Within vdW-DF2, Fe substituting for Sc in Sc2C (P-3m1) (1 in 18) is found to have a density of states within about 0.4 eV of the Fermi energy of 0.863 states/eV per atom, a spin polarisation of the electronic states near the Fermi level of -14.48 %, a total magnetic moment per cell of 1.733 μB and a largest atomic spin magnetic moment of 2.426 μB. A neutral gallium self-interstitial (Gaᵢ) in Al1 Ca1 Ga2 (Pnma, orthorhombic) (supercell size: 32 atoms) was studied in hybrid DFT (HSE06), where its density of states within about 0.4 eV of the Fermi energy equals 0.202 states/eV per atom.